Computed values

Formula; Space group; Functional; net magnetization [μ_B/atom]
strontium hafnium tungsten nitride Sr8Hf7WN16; C2/m; r2SCANh; 0.03